Simulation summary

At the DFT-PBEsol level, V3W4 (space group R-3, rhombohedral) shows a density of states within about 0.4 eV of the Fermi level of 0.737 states/eV per atom. According to HSE12, Cu5Al7 (space group Amm2, orthorhombic) has a density of states within about 0.4 eV of the Fermi level of 0.250 states/eV per atom.